Simulation summary

| compound | symmetry | system | method | remark | surface energy γ [J m⁻²] | experiment |
|---|---|---|---|---|---|---|
| Al4P3As (010) surface | Cm | film thickness 5.9 Å | rev-vdW-DF2 | doubtful: it includes the strain energy of another functional's geometry | 1.1 | - |
| PbSi5 | C2/m | (110) surface, 7.8 Å film | PBEsol | - | 1.0 | - |
| wurtzite zinc selenide (10-10) surface | - | film thickness 13.8 Å | PBEsol | - | 0.4 | ZnSe (F-43m): surface energy = 0.6 J/m² ((110) face, fracture energy, fracture experiments) |
| fcc cobalt (111) surface | - | film thickness 10.2 Å | PBEsol | doubtful: it includes the strain energy of another functional's geometry | 2.5 | Co (Fm-3m): mean surface energy = 1.95 J/m² (solid at melting point) |
| CrTiC2 (11-20) surface | R-3m | film thickness 4.4 Å | PBEsol | doubtful | 3.3 | - |
| TiBeB (11-20) surface | P-6m2 | film thickness 8.2 Å | PBE | - | 3.3 | - |
| GaIn4P5 (100) surface | Imm2 | film thickness 8.2 Å | PBEsol | - | 0.7 | - |
| CdBaPF (100) surface | P4/nmm | film thickness 8.7 Å | PBE | - | 0.6 | - |
| ThCl4 | I41/amd | (110) surface, 17.9 Å film | r²SCAN+D3(BJ)-ATM | - | 0.4 | - |
| chalcopyrite copper gallium diselenide (110) surface | - | film thickness 3.9 Å | PET-OMAD-S (machine-learned potential) | - | 0.3 | - |
| Au2Pt3Ag (100) surface | C2 | film thickness 9.3 Å | rev-vdW-DF2 | doubtful: it includes the strain energy of another functional's geometry | 1.4 | - |
| ZnIr2B2 (101) surface | I4/mmm | film thickness 5.8 Å | PBEsol | - | 2.4 | - |
| θ-tantalum nitride (11-20) surface | - | film thickness 4.4 Å | r2SCAN | doubtful: it includes the strain energy of another functional's geometry | 3.5 | - |
| corundum-type Ti2O3 | R-3c | (0001) surface, 7.0 Å film | PET-OMat-S (machine-learned potential) | - | 1.2 | - |
| Ga2PdLi (110) surface | Fm-3m | film thickness 8.8 Å | MACE-MPA-0 (machine-learned potential) | - | 0.7 | - |
| rock-salt thorium monosulfide (110) surface | - | film thickness 10.0 Å | SevenNet-0 (machine-learned potential) | - | 0.8 | - |
| orthorhombic YMnO3 | Pnma | (100) surface, 8.4 Å film | SevenNet-0 (machine-learned potential) | - | 1.0 | - |
| 1T-palladium ditelluride (11-20) surface | - | film thickness 6.1 Å | PBE | - | 0.5 | - |
| Cu2GeSe3 | Cc | (010) surface, 5.9 Å film | SCAN | doubtful: it includes the strain energy of another functional's geometry | 0.4 | - |
| NbTiN2 (001) surface | I41/amd | film thickness 6.5 Å | PBE | - | 1.3 | - |
| ScYN2 (110) surface | P4/mmm | film thickness 7.1 Å | WC | doubtful: it includes the strain energy of another functional's geometry | 1.2 | - |
| IrTiSi2 (010) surface | Pmc21 | film thickness 9.3 Å | r2SCAN | doubtful: it includes the strain energy of another functional's geometry | 1.6 | - |
| CuPt-ordered AlGaAs2 (11-20) surface | - | film thickness 6.0 Å | PBEsol | - | 0.8 | - |
| NiPd2IrGe2 (001) surface | P-4m2 | film thickness 19.1 Å | PBE | doubtful: it includes the strain energy of another functional's geometry | 1.2 | - |
| CaCdZn | Ima2 | (010) surface, 4.0 Å film | PET-OMAD-S (machine-learned potential) | - | 0.8 | - |
| Fe5Co4Ni | P4/mmm | (110) surface, 7.9 Å film | PBEsol | - | 2.5 | - |
| ZrMoP | P-62m | (10-10) surface, 6.0 Å film | SevenNet-0 (machine-learned potential) | - | 1.9 | - |
| B1 lead telluride (001) surface | - | film thickness 12.9 Å | vdW-DF-cx | doubtful: it includes the strain energy of another functional's geometry | 0.3 | - |
| RuPbO4 (100) surface | P-421m | film thickness 4.7 Å | MACE-MPA-0 (machine-learned potential) | - | 0.3 | - |
| AlRh3 (0001) surface | P63/mmc | film thickness 6.5 Å | SevenNet-l3i5 (machine-learned potential) | - | 1.8 | - |
| C3Si (11-20) surface | R3m | film thickness 7.1 Å | Tersoff (force field) | - | 0.9 | - |
| alpha-quartz GeO2 | P3221 | (0001) surface, 9.6 Å film | LDA | doubtful: it includes the strain energy of another functional's geometry | 0.5 | - |